crystal  space group  functional  hole mass (along a) [m_e]
RbFeCl₃·2H₂O  Pcca  r2SCAN+U  12